Simulation summary

CoNi₃V₈ (Pm-3m, cubic) by revPBE → magnetization M 0.10 μB/atom